We ran LAK on r2SCAN geometries on Zn2SnO4 (P4122) with Zr on 12.5% of the Sn sites (1.5×10²¹ cm⁻³) (periodic array of neutral dopants, at the undoped r2SCAN lattice, no spin-orbit coupling) (remark: not checked against measurements) and found that its centre of the Zr d level in the conduction band measured from the top of the valence band is 5.29 eV, its Zr d-band minimum in the conduction band (relative to E_V) is 4.85 eV, its high-energy edge of the zirconium d level in the conduction band, measured from the top of the valence band is 5.72 eV, its proportion of states occupied in the conduction-band Zr d level is 0.0 % and its Zr character of the Zr d level in the conduction band is 61 %.